First-principles data

Formula	Symmetry	System	Method	Remark	Result	experimental value
TaW₃Si₈	Fmmm	Bi substituting for Si (next to 5 Si, 1 Ta and 4 W), 1 in 16	DFT (PBE)	-	density of states within about 0.4 eV of the Fermi level 0.233 states/eV per atom	-
VMo₃Te₈	Pm	-	r2SCAN+D3(BJ)	-	density of states within about 0.4 eV of the Fermi level 0.357 states/eV per atom	-
LiScTe₂	R3m	-	DFT (PBEsol)	-	volume 33 Å³ per atom	-
Ta2VNbO10	Amm2	-	SCAN	doubtful	hole mass (harmonic mean over directions) 2.905 m_e	-
trigonal GeSb₂Te₄	-	two-dimensional (2D) nanosheet, 1 layer	HSE06 hybrid DFT	-	ionization energy 5.1 eV	-
FeCo2Ni2	C2/m	(100) surface, 7.1 Å film	DFT (PBEsol)	-	work function 4.7 eV	-
GeSiO₄ (010)	Cmmm	6.1 Å film	PBE0@PBE	-	electron affinity 4.6 eV	-
ZnSiCl₆	-	two-dimensional (2D) nanosheet	DFT (PBEsol)	-	electron effective mass 2.46 electron masses	-
Mg₂ZnO₃	P-3m1	under +1.2% of biaxial strain in the (0001) plane ({111} on the underlying cubic axes)	PBE0@PBE	-	theoretical widest gap near the Fermi level 5.880 eV; theoretical gap between filled and empty levels 5.880 eV	-
NbO₂	I4₁/a	-	DFT (PBE)	doubtful: it includes the strain energy of another functional's geometry	formation energy -2.5 eV per atom	NbO2 (I): formation enthalpy = -794.96 kJ/mol (single crystal, 298.15 K, oxygen bomb calorimetry)
Zn₂SiO₄ phase II	-	Cu substituting for Zn, 1 in 8	DFT (PBE)	-	substitution energy 2.5 eV	-
CuAu-I-type PtMn	-	vanadium substituting for Mn, 1 in 16	DFT (PBEsol)	-	density of states within about 0.4 eV of the Fermi level 0.635 states/eV per atom; spin polarisation near the Fermi level -5.44 %; net spin moment of the cell 3.279 μB; largest spin moment on one atom 3.464 μB	-